{"compound": "monoclinic hafnium oxide", "system": "Se(O), charge +3, spin 1/2, on the O site with 3 Hf at a mean 2.08 Å, about C1 symmetry, nucleus: O with 3 Hf at 2.07 to 2.16 Å, 2.53 Å from the atom with the most spin", "method": "DD-PBE0 on HSE06 geometries", "remark": "this charge is never the stable one", "isotropic hyperfine parameter a for ¹⁷O [MHz]": -35.5, "uniaxial hyperfine constant b of the oxygen-17 nucleus (A∥ = a + 2b) [MHz]": -18.2, "e²qQ/h for ¹⁷O [MHz]": 1.62, "Voronoi atomic spin population ρ [electrons]": 0.114}